Computed values

pristine (100) surface of TiN, inhibitor layer of 1-hexyne (bound by BuCCH → C6H9* + ½ H2), 1.78 nm² cell by RPBE//r2SCAN+rVV10 (remark: r2SCAN+rVV10 missed its lab check on layers' densities and losses; its electronic state is in doubt) => reaction energy per added molecule from 3.9 to 4.5 per nm² 1.04 eV, reaction energy per added molecule from 4.5 to 5 per nm² -0.53 eV
monoclinic HfO2(001) on amorphous SiO2, added Hf atom (bonded to 5 O at 1.91 to 2.16 Å; 1.4 Å into the amorphous SiO2 from the interface) at interstitial Hf (charge +4; 1.4 Å into the amorphous SiO2 from the interface) in a stack by HSE06 hybrid DFT (remark: one small model of the interface; includes a wider rearrangement of the stack; atoms move off their sites) => IAO partial charge on Hf in the ground state 1.69 e
SiBrI₃(ads) → SiI₃(ads) + Br(ads) on Si-terminated TaSi₂(101̄2) by optB88-vdW//rev-vdW-DF2 (remark: not checked against measurements) => ΔE of reaction with adsorbates at infinite separation -1.43 eV
magnesium–potassium neutral-atom pair in isolation, lowest electronic state found, positive if the K end is positive by scalar-relativistic r2SCAN => dipole moment function μ(R) at R = 0.9 Å 3.28 D, dipole moment function μ(R) at R = 1 Å 3.12 D, dipole moment function μ(R) at R = 1.1 Å 4.97 D, dipole moment function μ(R) at R = 1.2 Å 5.24 D, dipole moment function μ(R) at R = 1.3 Å 5.41 D, dipole moment function μ(R) at R = 1.4 Å 5.57 D
gaseous B(CF3)2, name: bis(trifluoromethyl)boron by binary-encounter-Bethe (BEB) theory on Hartree-Fock orbitals with an ωB97M-V threshold (remark: not checked against measurements) => 12 eV total electron ionisation (EI) cross-section 0.0984 Å², 15 eV total electron ionisation (EI) cross-section 0.272 Å², 20 eV total electron ionisation (EI) cross-section 0.852 Å², 30 eV total electron ionisation (EI) cross-section 3.51 Å², 50 eV total electron ionisation (EI) cross-section 7.01 Å², 70 eV total electron ionisation (EI) cross-section 8.64 Å²
Si(100)-(2×1), with one Cl on each dimer atom, full inhibitor layer of butanethiol (bound by BuSH + Cl* → C4H9S* + HCl), 1.18 nm² cell, 6.8 molecules per nm² by r2SCAN+rVV10 (remark: the full layer is unfavourable at 200 °C and 100 Pa; this layer may not form) => average sulfur–silicon distance for the bonds that attach the adsorbate to the surface 2.14 Å, mean q_B of the largest adsorbed fragment of each molecule -0.68 e, change in the cell's dipole moment from the uninhibited surface (positive if its positive end points outward) 1.44 e Å
amorphous In-Ga-Zn oxide (In:Ga:Zn = 4:2:3), O atom (of a hydroxyl; neighbours In at 2.08 Å (which has 6 O), In at 2.20 Å (5 O); H at 0.971 Å; 0.97 Å from the defect) at interstitial H (charge +1; as a hydroxyl; nearest metals Ga at 2.4 Å, Zn at 2.5 Å, In at 2.5 Å, Zn at 2.7 Å and In at 2.7 Å) by r2SCAN ΔSCF (remark: a learned potential made the glass; without the cell's charged background, about 0.2 eV higher per unit of positive charge) => O 1s core-level shift (CLS) from the mean O binding energy in the pristine film 1.48 eV
Mo(NH₂)Cl₅* decomposition to Mo(NH)Cl₅* + H* over Mo/N-terminated β-Mo₂N(001) by optB88-vdW//rev-vdW-DF2 (remark: this method puts whole depositions too far uphill) => ΔE of reaction with adsorbates at infinite separation 0.21 eV
elementary step CH₃CH₂CH₂CH₂* + * → CH₃CH₂CHCH₂* + H* on Ru(0001) by optB88-vdW//rev-vdW-DF2 (remark: not checked against measurements) => ΔE of reaction with adsorbates at infinite separation -0.43 eV
the reaction SiH2I* → SiHI* + H* on Si-terminated PtSi(011) (axes b < a < c) by RPBE//rev-vdW-DF2 => barrier height from the adsorbed reactant to the transition state 0.75 eV
gas-phase reaction InMe3(py) → InMe3 + pyridine, py: pyridine by a collision-limit estimate on CCSD(T)//PBE0-D3(BJ) (remark: not checked against measurements) => log10 of the upper limit to the high-pressure-limit rate constant (s⁻¹) at 200 °C 9.7, log10 of the upper limit to the high-pressure-limit rate constant (s⁻¹) at 300 °C 11.1, log10 of the upper limit to the high-pressure-limit rate constant (s⁻¹) at 400 °C 12.1
monoclinic HfO2 (P21/c), Au on Hf's site, charge 0, spin 1/2, about C1 symmetry, nucleus: Au with 4 O at 1.94 to 2.01 Å, part of the defect, 3.01 Å from the atom with the most spin by HSE06 hybrid DFT (remark: transition-metal guests' couplings missed their lab check; this charge is never the stable one) => A(¹⁹⁷Au) principal value (smallest in magnitude) 0.34 MHz, middle-magnitude ¹⁹⁷Au hyperfine A-tensor eigenvalue 0.73 MHz, largest-magnitude principal value of the ¹⁹⁷Au hyperfine tensor 1.97 MHz, core-polarization part of the isotropic ¹⁹⁷Au hyperfine coupling -1.82 MHz
the gas-phase dissociative ionization e⁻ + GaF(OH)2 → GaF(OH)⁺ + OH + 2 e⁻ by r2SCAN-D4//ωB97X-D3(BJ) (remark: not checked against measurements) => thermodynamic threshold (T = 0 K) 12.72 eV
CH₃CC adsorbed on the Mo (110) facet by rev-vdW-DF2 => closest C(ads)–Mo(surf) contact 2.02 Å, maximum C–C bond distance in the adsorbate 1.51 Å, intra-adsorbate C–H bond length 1.10 Å
product-side complex on the gas-phase ligand-exchange pathway from HfF₄ + Si₂H₆ to HfHF₃ + SiH₃SiH₂F, singlet by r2SCAN-D4//ωB97X-D3(BJ) (remark: not checked against measurements) => H_rel (298 K, separated reactants as zero) 61.5 kJ/mol
Ca₄Pd₄Si₃ (C2/c, #15), r2SCAN structure, axes b < c < a by LAK + Boltzmann transport with a constant mean free path (remark: the same calculation in r2SCAN missed its lab check) => Hall carrier concentration n_H at 295 K (from the magnitude of the mean R_H) 2.62 ×10²² cm⁻³, Hall-effect mobility at 295 K per nm of carrier mean free path 0.823 cm²/Vs
amorphous Ga-Zn mixed oxide with a molar Ga-to-Zn ratio of 1:5, O atom (bonded to 2 Ga and 1 Zn; 3.10 Å from the defect) at an O vacancy holding one H (charge -1; as H on metal; the missing O was bonded to 1 Ga and 2 Zn; nearest metals Zn at 1.8 Å, Zn at 2.1 Å, Zn at 2.7 Å, Zn at 2.7 Å and Ga at 2.9 Å) by LAK on r2SCAN geometries (remark: such values missed their lab check; a learned potential made the glass; metals trap two of the electrons, and in HSE06 such forms are almost never as stable as charge +1) => ¹⁷O NMR quadrupolar coupling parameter C_Q 4.23 MHz
monoclinic gallia, H in an interstitial position complexed with a vacant Ga site, charge -1, at a 4-fold site of Ga, Cs symmetry by r2SCAN meta-GGA => d(H–O) at the defect 0.975 Å, H...O separation between the hydrogen of the defect and the closest acceptor it points towards 2.164 Å, total spin moment m_spin 1 Bohr magnetons
baddeleyite (zirconium oxide), Nb dopant on a Zr site by r2SCAN with HSE06 band edges (remark: this method missed its lab check) => most positive stable charge 1 e, minimum stable charge state -1 e
O3≡Si• dangling bond near the SiO₂/Si(111) interface, 4.8 Å into the amorphous SiO2 from interface 2, Fermi level at the VBM of Si, against H2 molecules by r2SCAN meta-GGA (remark: one site in one model; not checked against measurements) => E^f (q = +1), H-passivated site as reference 2.29 eV, E^f (q = 0), H-passivated site as reference 1.95 eV
Ge(100) slab with HF uptake of 1.6 molecules per square nanometre, built from the bare p(2×2) surface with buckled dimers, reaction HF(g) → HF(surface, split or whole), 1.28 nm² cell by r2SCAN+rVV10 (remark: this method missed its lab check on metals) => mean reaction energy between zero coverage and this coverage -1.67 eV, mean reaction energy between 0.8 nm⁻² and this coverage -1.69 eV
disilicon dinitride oxide (Cmc2₁, #36), H in an interstitial position complexed with a C dopant on a N site, charge -1, spin 1/2, about C1 symmetry, nucleus: N with 3 Si at 1.68 to 1.74 Å, 2.27 Å from the atom with the most spin by r2SCAN on HSE06 geometries (remark: this charge is never the stable one; in a test radical the isotropic part was over 25% off the all-electron value) => isotropic hyperfine parameter A_iso of ¹⁴N 8.71 MHz, dipolar hyperfine coupling T of ¹⁴N (A∥ = A_iso + 2T) 1.71 MHz
gaseous TeF6, name: tellurium hexafluoride by binary-encounter-Bethe (BEB) theory on Hartree-Fock orbitals with an ωB97M-V threshold (remark: not checked against measurements; its ionization threshold is unsure) => electron-impact ionisation rate coefficient for Maxwellian electrons at kT = 2 eV 7e-18 m³/s, electron-impact ionisation rate coefficient for Maxwellian electrons at kT = 3 eV 1.6e-16 m³/s, electron-impact ionisation rate coefficient for Maxwellian electrons at kT = 5 eV 2.6e-15 m³/s, electron-impact ionisation rate coefficient for Maxwellian electrons at kT = 10 eV 2.7e-14 m³/s
gas-phase reaction Ti(OMe)4(PMe3) → Ti(OMe)4 + PMe3 by CCSD(T)//PBE0-D3(BJ) (remark: not checked against measurements) => BDE at 298 K 41.1 kJ/mol